DFT results

| Formula | Symmetry | System | Method | Remark | Transverse sound velocity v_t of the polycrystalline aggregate [km s⁻¹] | Debye temperature (elastic) [K] |
|---|---|---|---|---|---|---|
| TaMn4Mo5 | P4/mmm | - | r2SCAN | doubtful | 2.228 | 304.3 |
| Pt3Mn4 | R3 | - | r2SCAN | not the ground state | 2.095 | 282.1 |
| Fe5Ge | P4/mmm | - | r2SCAN | - | 2.782 | 403.8 |
| Cd5MgSSe5 | P3m1 | - | PBEsol | - | 1.710 | 190.7 |
| aluminium vanadate | Cmcm | - | PBEsol | - | 4.388 | 654.7 |
| CrCo3 | Pmmm | - | PBEsol | - | 3.841 | 586.4 |
| Ca3HgO | Pm-3m | on the lattice of Ca3ZnO | HSE06 | doubtful | 2.872 | 333.4 |
| InGaB2N4 | I-42m | - | PBEsol | - | 4.846 | 766.8 |
| Ir2ZnAl | P4_2/mmc | - | MACE-MPA-0 (machine-learned potential) | - | 2.768 | 384.1 |
| Ce2Rh3Al | R-3m | with the lattice vectors of La2Rh3Al | PBEsol | - | 1.988 | 251.1 |
| GdCoPbSi2 | Aem2 | - | PET-OMat-S (machine-learned potential) | - | 2.015 | 249.8 |
| Rb4CsI5 | Immm | - | PBEsol | - | 1.173 | 105.7 |
| TaNbWMo | P-43m | - | PET-OMat-S (machine-learned potential) | - | 2.103 | 274.7 |
| Cu2CdHfSe4 | Aem2 | - | SevenNet-0 (machine-learned potential) | - | 1.217 | 139.6 |
| Ti2TaNbNi2Al10 | I4/mmm | - | PBEsol | - | 3.796 | 509.1 |
| PtGeO | Pca2_1 | - | PBEsol | - | 2.481 | 345.5 |